DFT results

Crystal	Symmetry	Case	Functional	Result
SrNiRuO6	C2	(021) surface, ending in O over O and Ni, from the bulk band edges	HSE	ionization energy 7.1 eV
4H-SiC	P63mc	Pb on C's site, site 2b at 1/3 2/3 0.44	r2SCAN with HSE06 band edges	no. of unpaired electrons for defect charge +1 1; no. of unpaired electrons for defect charge 0 0.00